DFT results

formula & symmetry & method & shear modulus [GPa] & Young's modulus [GPa] \\
\hline
CoRuP$_2$ & Pmn2$_1$ & DFT-r2SCAN & 107 & 274 \\
CsZr$_4$N$_5$ & R$\bar{3}$m & DFT-PBEsol & 93 & 236 \\
Ti$_2$Os$_3$Si & P$\bar{3}$m1 & DFT-r2SCAN & 158 & 401 \\
MgNb$_{35}$N$_{18}$ & Cm & DFT-r2SCAN & 132 & 339 \\
FeCo3Al2 & P-3m1 & DFT-r2SCAN & 117 & 292 \\
Ti$_5$B$_6$ & Cmmm & DFT-PBEsol & 217 & 494 \\
Nb$_{11}$ReSi$_{24}$ & C222 & DFT-r2SCAN & 153 & 361 \\
V4O9 & C2/c & r²SCAN+U & 29 & 72 \\